First-principles data

r²SCAN run on the fcc Ir(111) / about 15 Å of melt-quenched TaN / fcc Ir(111) junction, mean of 3 small samples, listed from the bottom up, close-packed rows parallel, the two leads twinned (remark: this method missed its lab check; a learned potential made the glass) finished: W_sep (rigid) at the weakest rigid cut = 3.83 J m⁻², work of separation with relaxation, at the weakest rigid cut = 3.59 J m⁻²
r²SCAN+rVV10 run on scandium-doped wurtzite AlN (50% of cation sites) with dopants only in alternate basal planes, Al24Sc24N48 supercell, zero stress, monodomain (remark: functionals disagree widely) finished: clamped-ion contribution to the piezoelectric constant e33 = -0.61 C m⁻², relaxed-ion minus clamped-ion piezoelectric constant e33 = 2.54 C m⁻²
RPBE run on NiAs-type NiBi in P63/mmc (remark: not checked against measurements) finished: aa component of the squared intraband plasma frequency, (ħω_p,aa)² = 41.7 eV², squared Drude plasma frequency (ħω_p)² along c = 29.8 eV²
r²SCAN run on SiC in No. 186, 4H structure, (11-20)[0001] shear strain applied, other strain components free to relax (remark: past the first instability in r2SCAN) finished: Si-C bond length (most elongated bond of this type) under a shear strain of 35% = 2.119 angstrom, Si-C bond length (most elongated bond of this type) under a shear strain of 36.5% = 2.161 angstrom, Si-C bond length (most elongated bond of this type) under a shear strain of 38.5% = 2.256 angstrom
HSE06 on r²SCAN geometries run on InGaZnO4 (amorphous, low density, 5.53 g/cm³), O atom (bonded to 3 In and 1 Zn; 3.99 Å from the defect) at interstitial H (charge -1; as a hydroxyl; nearest metals Ga at 2.4 Å, Zn at 2.5 Å, Zn at 2.5 Å, Zn at 2.9 Å and Ga at 3.1 Å) (remark: such values missed their lab check; a learned potential made the glass; it may ionize in a larger cell; metals trap two of the electrons, and in HSE06 such forms are almost never as stable as charge +1; includes a lasting rearrangement of the glass) finished: ¹⁷O NMR quadrupolar coupling parameter C_Q = 2.21 MHz
r²SCAN run on non-crystalline Ga-Zn oxide of metal composition Ga:Zn = 2:1, O atom (bonded to 3 Ga; 2.80 Å from the defect) at interstitial H (charge -1; as H on metal; nearest metals Ga at 1.6 Å, Ga at 2.1 Å, Ga at 2.9 Å, Zn at 3.1 Å and Zn at 3.2 Å) (remark: not checked against measurements; a learned potential made the glass; usually not the lowest form at this charge; includes a lasting rearrangement of the glass; without the cell's charged background, about 0.2 eV higher per unit of positive charge; with the core hole its sign may differ) finished: initial-state O 1s core-level binding energy shift relative to the O average in the defect-free film = -0.18 eV, O 1s binding energy shift without final-state effects, relative to the same atom in the absence of the defect = -0.25 eV
rev-vdW-DF2//r²SCAN+rVV10 run on α-cristobalite SiO2(101) with 4.9 single silanols per nm², reaction O-Si(OEt)3* + H → O-Si(OEt)2(OCHMe)* + H2 (hydrogen abstraction by a radical; following O-H* + Si(OEt)4 → O-Si(OEt)3* + EtOH; the grafted Si is bonded to one O of the surface), 1.63 nm² cell (remark: not checked against measurements) finished: energy of reaction ΔEr (reactants and products both separated) = -0.39 eV, relative energy of the adsorbed product state before desorption (separated reactants = 0) = -0.45 eV, desorption energy of the gas-phase product = 0.05 eV
PBE0-D3(BJ)/SMD//B3LYP-D4 run on aqueous-phase reaction in which peroxyacetic acid oxidizes the Ge-Ge bond of the germanium model cluster GeH(GeH3)2-GeH3, oxidation in a single elementary step, 1 molar etchant, 3 more waters included explicitly (remark: this method missed its lab check; B3LYP-D4 and ωB97M-V disagree, so the saddle may be misplaced; ωB97M-V's barriers for Ge and SiGe are far above those from measured etch rates) finished: Gibbs free energy barrier at 25 °C (largest rise from the reactants or any preceding minimum) = 127.8 kJ/mol, lg(k/s⁻¹) per bond from Eyring theory at 25 °C and c(etchant) = 1 mol/L = -9.6
r²SCAN run on amorphous In-Ga-Zn oxide (In:Ga:Zn = 1:2:1), Zn atom (bonded to 4 O; to 5 O without the defect; 2.47 Å from the defect) at an O vacancy (charge 0; the missing O was bonded to 1 In, 2 Ga and 1 Zn; nearest metals Ga at 1.6 Å, In at 1.7 Å, Ga at 2.1 Å, Zn at 2.5 Å and Zn at 3.6 Å) (remark: not checked against measurements; a learned potential made the glass; with the core hole its sign may differ) finished: initial-state Zn 1s core-level binding energy shift relative to the Zn average in the defect-free film = 0.21 eV, Zn 1s binding energy shift without final-state effects, relative to the same atom in the absence of the defect = 0.35 eV
PBEsol + defect scattering theory run on Au in No. 225, Nb_Au finished: residual resistivity per atomic percent in the dilute limit = 16.9 μΩ cm per at.%
r²SCAN+rVV10 run on ferroelectric o-phase (Pca21) HfO2 (001) layer between two grounded Au (111) contacts, 8 cation planes thick, fcc Au strained to fit the film, abrupt single-domain model, polarization counted from cubic fluorite, at the interface that the polarization points away from (remark: not checked against measurements; an electrode reconstructed; the film reconstructed here) finished: O(film)–Au(electrode) contacts per unit interface area = 7.6 per nm², minimum distance between O in the film and Au in the electrode = 2.12 angstrom, average O(film)–Au(electrode) contact distance = 2.22 angstrom, Hf(film)–Au(electrode) contacts per unit interface area = 10.2 per nm², minimum distance between Hf in the film and Au in the electrode = 3.46 angstrom, average Hf(film)–Au(electrode) contact distance = 3.59 angstrom
r²SCAN + T-matrix and Boltzmann transport run on beta-Si3N4 in No. 176, Li_i, 1×10²⁰ cm⁻³ of defects in the +1 charge state, neglecting phonon-carrier scattering (remark: this method missed its lab check on dopants that give free carriers; the defect's scattering is probably a little low; this method makes the pure crystal's conductivity far too high; rough, as an atom is too loosely held to be harmonic) finished: mean phonon-defect scattering rate τ⁻¹ at 2 THz from the force-constant perturbation VK alone = 0.11 ns⁻¹, mean phonon-defect scattering rate τ⁻¹ at 3 THz from the force-constant perturbation VK alone = 0.90 ns⁻¹, mean phonon-defect scattering rate τ⁻¹ at 4 THz from the force-constant perturbation VK alone = 1.2 ns⁻¹, mean phonon-defect scattering rate τ⁻¹ at 6 THz from the force-constant perturbation VK alone = 6.4 ns⁻¹, mean phonon-defect scattering rate τ⁻¹ at 8 THz from the force-constant perturbation VK alone = 30 ns⁻¹, mean phonon-defect scattering rate τ⁻¹ at 12 THz from the force-constant perturbation VK alone = 25 ns⁻¹
r²SCAN run on B1 ZrN, B_i, in the most stable geometry along its diffusion pathway (remark: a rival form or path lies close; not checked against measurements) finished: trace of the relaxation volume tensor = 13.6 Å³
r²SCAN with HSE06 band edges run on YAG (Al5Y3O12), Ni_Al, lattice site of multiplicity 16 and Wyckoff letter a, bonded to 6 O, bond lengths averaging 1.92 Å (remark: such peaks were too low in GaN; this method missed its lab check on levels) finished: luminescence band maximum for radiative capture of an electron by the defect with charge 0 = 2.40 eV
PBEsol on r²SCAN+rVV10 geometries run on MFM capacitor of tetragonal (P4mm) BaTiO3 (001) with its TiC(001) top and bottom electrodes shorted, 17 cation planes thick, ending in BaO, rock-salt TiC strained to fit the film, abrupt single-domain model (remark: the same calculation in HSE06 missed its lab check; the electrode is strained by up to 8.2%; carriers spilled into the film in r2SCAN+rVV10, so barriers and fields reflect a pinned band edge, not the interface) finished: Φn (P pointing away from the interface) = -0.21 eV, electron barrier height for polarization directed toward the interface = 0.01 eV, depth of the valence-band maximum below the electrode Fermi level (P away from the interface) = 2.04 eV, Φp (P pointing toward the interface) = 1.82 eV
r²SCAN+rVV10//rev-vdW-DF2 run on elementary step *SiH2F → *SiHF + *H on tetragonal-phase MoSi2(110) with mixed Mo/Si termination (remark: not checked against measurements) finished: reaction energy with each species adsorbed separately = -0.12 eV
r²SCAN with HSE06 band edges run on t-ZrO2, Fe_i, using elemental reference phases for the atomic chemical potentials (remark: a lower state may be missing; not checked against measurements) finished: formation energy with the Fermi level at midgap = 2.04 eV, energetically most favorable charge state, Fermi level halfway between VBM and CBM = 2 e
r²SCAN run on In2O3 in the amorphous phase, In atom (bonded to 6 O; to 5 O without the defect; 2.58 Å from the defect) at interstitial H (charge +1; as a hydroxyl; nearest metals In at 2.5 Å, In at 2.6 Å, In at 2.7 Å, In at 2.7 Å and In at 2.7 Å) (remark: such values missed their lab check, which had only other elements; a learned potential made the glass) finished: C_Q (e²qQ/h) of ¹¹⁵In = 112 MHz, EFG tensor asymmetry = 0.63
GGA-PBEsol run on polar orthorhombic (Pca21) HfO2 with Sc on 3.12% of the cation sites and Nb on 3.12% of the cation sites, stress-free, one quasi-random Hf30ScNbO64 cell (remark: not checked against measurements) finished: BH = 218 GPa, polycrystalline shear modulus in the Hill approximation = 112 GPa
optB88-vdW//rev-vdW-DF2 run on net deposition reaction Ni(PF3)4 (g) + 1⁄3 Si3H8 (g) -> NiSi (s) + 4 PF3 (g) + 4⁄3 H2 (g) (remark: this method missed its lab check, putting depositions too far uphill) finished: electronic contribution to the reaction energy = 0.79 eV, ΔG at 200 °C with each gas at 1 bar = -2.19 eV, ΔG at 300 °C with each gas at 1 bar = -2.75 eV, ΔG at 400 °C with each gas at 1 bar = -3.30 eV
TASK run on N vacancy close to the Si(001)/Si2N2O interface, interface 2, depth 2.6 Å into a-Si2N2O, 3 silicon neighbors (remark: one site in one model; the defect moves or rebonds away from this site; a lower state of another sort isn't counted; the same calculation in HSE06 missed its lab check) finished: effective correlation energy U_eff at charge state 0 = 0.70 eV
rev-vdW-DF2 run on TaNI2_ad + H_ad → TaNI_ad + HI_ad on TaN(10-11) (ε phase, N-terminated) (remark: this method puts whole depositions too far uphill) finished: reaction energy with each species adsorbed separately = 2.37 eV
ωB97M-V/C-PCM//B3LYP-D4 run on the aqueous cleavage of the Si-O bond of Si(CH3)(OH)2-OSiH3 (a cluster model of a low-k organosilicate) by water (helped by ethylenediamine), 3 further explicit waters, etchant at 1 mol/L, associative path (remark: this method missed its lab check; the change with temperature is unreliable) finished: lg(k/s⁻¹) per bond from Eyring theory at 80 °C and c(etchant) = 1 mol/L = 2.2
r²SCAN+rVV10 run on wurtzite Al0.67Sc0.33N doped with Si (18.8% of cation sites), charge-compensated by cation vacancies (6.25% of cation sites), zero pressure, one Al20Sc16Si9N48 SQS finished: static relative permittivity εr normal to c at constant strain = 10.00, static dielectric constant along c at fixed strain = 14.95
r²SCAN run on charge-compensated La/Si co-doped polar orthorhombic Hf0.5Zr0.5O2 (Pca2_1) with La on 6.25% and Si on 3.12% of cation sites and vacancies on 1.56% of O sites, zero pressure, one Zr15Hf14La2SiO63 SQS (remark: not checked against measurements) finished: calculated E_gap (counting any defect levels) = 4.33 eV
CCSD(T)//ωB97X-D3(BJ) run on gas-phase dissociative ionization e⁻ + ZrEt → Zr⁺ + C2H5 + 2 e⁻ (remark: not checked against measurements; a ground state's spin is unsure; an atom's spin-orbit lowering may be too small) finished: thermochemical threshold at 0 K = 9.01 eV
RPBE on r²SCAN+rVV10 geometries run on single Pd atom on defective monolayer h-BN (divacancy, free-standing) (remark: not checked against measurements; leaving the opening costs more) finished: activation energy for penetration of the sheet from the site where it lands = 0.87 eV
HSE06-D3(BJ)//r²SCAN+rVV10 with a CCSD(T) cluster correction run on chlorine-passivated (2×1) reconstruction of the silicon (001) surface, outside the reaction site, reaction Si2H6(g) → Si2H5* + H* (dissociative adsorption) at the two atoms of one dimer (bare Si and bare Si), 2.36 nm² surface cell (remark: r2SCAN+rVV10 missed its lab check on barriers) finished: activation energy with respect to the adsorbed reactant = 0.34 eV, ΔETS with reactants at infinite separation as reference = -0.36 eV, reverse activation energy = 2.13 eV
r²SCAN+rVV10 run on one Mn atom on free-standing monolayer 1H-WS2 with O in place of one S of the upper face, at the transition state for passing through finished: z − z_mid, with z_mid the mid-plane of the sheet = -0.04 angstrom, Bader charge of Mn = 0.73 e, μ_Mn (Hirshfeld) = 2.27 μ_B, total magnetization = 3 μ_B, distance of closest approach between Mn and O atoms = 2.13 angstrom, distance of closest approach between Mn and W atoms = 2.23 angstrom
r²SCAN run on amorphous In-Ga-Zn oxide (In:Ga:Zn = 1:1:2), Zn atom (bonded to 4 O; 3.08 Å from the defect) at an O vacancy (charge +2; the missing O was bonded to 2 Ga and 1 Zn; nearest metals Ga at 2.1 Å, Zn at 2.4 Å, Zn at 3.1 Å, Ga at 3.2 Å and Zn at 3.5 Å) (remark: not checked against measurements; a learned potential made the glass; without the cell's charged background, about 0.2 eV higher per unit of positive charge; with the core hole its sign may differ) finished: initial-state Zn 1s core-level binding energy shift relative to the Zn average in the defect-free film = 0.03 eV, Zn 1s binding energy shift without final-state effects, relative to the same atom in the absence of the defect = 0.07 eV
r²SCAN run on a-InGaZnO (In:Ga:Zn = 2:1:2), Zn atom (bonded to 5 O; 3.58 Å from the defect) at interstitial H (charge -1; as H on metal; nearest metals Zn at 1.6 Å, Zn at 1.7 Å, Ga at 2.8 Å, Zn at 3.3 Å and Ga at 3.3 Å) (remark: such values missed their lab check; a learned potential made the glass; usually not the lowest form at this charge) finished: zinc-67 quadrupolar coupling C_Q = -22.4 MHz, EFG tensor asymmetry = 0.56
a collision-limit estimate on ωB97M-V//PBE0-D3(BJ) run on gas-phase reaction MoCl(OiPr)4 → MoCl(OiPr)3 + OiPr (remark: not checked against measurements) finished: upper limit of log10 k∞ (k∞ in s⁻¹) at 200 °C = -9.5, upper limit of log10 k∞ (k∞ in s⁻¹) at 300 °C = -4.3, upper limit of log10 k∞ (k∞ in s⁻¹) at 400 °C = -0.7